First-principles data

We ran r²SCAN on Mo2NiP4V (P-3m1, trigonal) and found that its Curie–Weiss temperature is -155 K.
We ran r2SCAN+U on Ca4CoO6 (R-3c, rhombohedral) and found that its Curie–Weiss temperature is -3.6 K.
When Br5K2Ni (P4/mmm, tetragonal) is calculated with r²SCAN, the Curie–Weiss temperature is -135 K.
We ran r²SCAN on LiO5S2Ti2Y2 (Immm, orthorhombic) and found that its Curie–Weiss temperature is 213 K.
When CrTa5 (C2/m, monoclinic) is calculated with r²SCAN, the Curie–Weiss temperature is 51 K and the highest magnon speed is 15 km s⁻¹.
We ran r²SCAN on Ca2CoIrO6 (P-1) and found that its Curie–Weiss temperature is 58 K.
We ran r²SCAN on IrMn4Ta (F-43m, cubic) and found that its Curie–Weiss temperature is -2270 K.
We ran r²SCAN on ordered Ba3Sr0.25Ca0.75Ru2O9 (P-3m1, trigonal) and found that its Curie–Weiss temperature is -354 K.
We ran r2SCAN+U on EuGeHgSe4 (Ama2, orthorhombic) and found that its Curie–Weiss temperature is -5.9 K.
We ran r²SCAN on Ge2ScTi2Y (P4mm, tetragonal) and found that its Curie–Weiss temperature is 195 K and its highest magnon speed is 11 km s⁻¹.
When CoKSe3Ti (P2_1/m, monoclinic) is calculated with r²SCAN, the Curie–Weiss temperature is -254 K.
We ran r2SCAN+U on Eu2Se4Si (P2_1/m, monoclinic) and found that its Curie–Weiss temperature is -5.1 K.